Calculated properties

compound	symmetry	case	theory	remark	result
Ta₅Mo₃	P4/mmm, No. 123	-	HSE06	without LO-TO splitting	highest zone-center phonon frequency 242 cm-1
Nb4Ta3TiSi4	C2/m	-	PET-OMat-S (machine-learned potential)	-	bulk modulus 176 GPa
CaLaAuCu	P3m1, No. 156	-	PET-OMat-S (machine-learned potential)	-	volume 27 Å³/atom
Cs₂CaCd₂Se₄	C2/m, No. 12	-	r2SCAN	-	lattice constant a 16.56 Å; lattice constant b 4.385 Å; lattice constant c 8.457 Å; density 4.812 g/cm³; mean distance to the nearest neighbour 2.903 Å; β of the conventional cell 108.0 °
TaRuCoCu	F-43m	-	HSE06	-	theoretical band gap 0.0 eV
SrAcGaO₄	I4mm, No. 107	-	DD-RSH-CAM	-	theoretical band gap 6.2 eV
CaAgRhH6	F-43m	-	PBEsol+SOC	doubtful: it includes the strain energy of another functional's geometry	formation energy -0.4 eV/atom
ScTaO₄	I4₁md, No. 109	fixed IrTaO₄ cell	GW (G₀W₀@HSE06)	-	theoretical band gap 5.5 eV
IrRh₅Ni₃	P31m, No. 157	-	r2SCAN	-	spin polarisation near the Fermi level -8.28 %; largest spin moment on one atom 0.825 μB
ZrRhPdAu	Pmmm, No. 47	-	r2SCAN+SOC	-	density of states within about 0.2 eV of the Fermi level 0.187 states/eV per atom; mean Fermi velocity 3.697 10⁵ m/s
HfIn3N4	Pm-3m	+1.6% biaxial strain in the (110) plane, other dimensions held	SCAN+rVV10	-	theoretical band gap 0.0 eV
Zn3HgS2Se2	C2	-	MACE-MPA-0 (machine-learned potential)	-	formation energy -0.6 eV/atom
YCu₂Si	P6₃/mmc, No. 194	-	PET-MAD-S 1.6 (machine-learned potential)	-	formation energy -0.5 eV/atom
HfZr₂S₂Se₄	P3m1, No. 156	external pressure of 3 GPa	r2SCAN+D3(BJ)	-	lattice constant a 3.684 Å; lattice constant c 17.42 Å; density 6.009 g/cm³; mean distance to the nearest neighbour 2.606 Å; shortest distance from Zr to its first shell of neighbours 2.544 Å; longest distance from Zr to its first shell of neighbours 2.672 Å
V₃MoSe₂Te₆	P3m1, No. 156	-	LDA	-	net magnetic moment 0.1 μB/atom
Cd₄SeS₂Te	Pm, No. 6	-	PBEsol	-	longitudinal speed of sound in a polycrystal 3.678 km/s; transverse speed of sound in a polycrystal 1.686 km/s; elastic Debye temperature 186.9 K